First-principles data

[PBEsol] Ba3 Pd2 Pt7 [#12]: density of states N(E) averaged over approximately EF ± 0.4 eV = 0.530 states/eV per atom
[r2SCAN+rVV10] RuNi4Al5 [C2/m], (100) surface, 11.8 Å film: density of states N(E) averaged over approximately EF ± 0.2 eV = 0.409 states/eV per atom
[HISS] (110) Al1 Rh2 Sc3 surface [#123], 6.8 Å film (remark: doubtful): density of states N(E) averaged over approximately EF ± 0.2 eV = 0.484 states/eV per atom
[r²SCAN] ordered Ge0.25Si0.75 [#6], Bi_Ge (next to 3 Ge and 1 Si), 1 in 8: computed energy separation between the highest filled and lowest empty states = 0.000 eV
[r²SCAN] Ir2 Pd1 Y3 [#65], Co_Ir, 25% Co: density of states N(E) averaged over approximately EF ± 0.4 eV = 0.463 states/eV per atom, spin polarisation of the electronic states near the Fermi level = 0.54 %
[optB88-vdW] delta′-Ti2N: density of states N(E) averaged over approximately EF ± 0.4 eV = 0.515 states/eV per atom
[r2SCAN+SOC] Au4 Nb1 Ta2 Zr3 [#38] (remark: doubtful: it includes the strain energy of another functional's geometry): alloy formation enthalpy from the I4/mmm parent compounds Nb2TaAu2 and Zr2TaAu2 = -0.420 meV per atom
[r2SCAN+D3(BJ)-ATM] ordered CaSe0.5Te0.5 [#123], As_Se, 10% As: total spin magnetic moment of the cell = 1 Bohr magnetons
[PBEsol] (010) Hg2 Mg1 S1 Se2 surface [#36], 10.9 Å film: computed band gap = 1.01 eV
[optB86b-vdW] (100) O1 Sc3 Sn1 surface [#127], 6.2 Å film (remark: doubtful: it includes the strain energy of another functional's geometry): surface energy γ = 1.47 J m⁻²
[r²SCAN] La2 P2 Rh1 Ru3 Si2 [#5]: theoretical density = 7.674 g/cm³, mean nearest-neighbor separation = 2.521 angstrom, lattice constant a = 5.838 angstrom, b lattice parameter = 10.19 angstrom, cell length c = 5.837 angstrom, conventional unit cell angle β = 90.08 deg
[PBEsol] NaCl-type LiI: computed band gap = 4.32 eV; vs expt.: band gap 6.0 eV
[HSE06] (010) Al1 Zn1 Zr2 surface [#38], 6.7 Å film: work function Φ = 3.34 eV
[r²SCAN] Nb3 Ni5 Sb5 [#1], Ti_Nb (site 1 of 2), 1 in 6: ΔE_sub = -0.38 eV
[HSE06] P1 Se1 Y1 [#11]: computed band gap = 0.00 eV
[r²SCAN] Al4 As1 In8 P6 Sb5 [#8]: formation energy = -0.32 eV/atom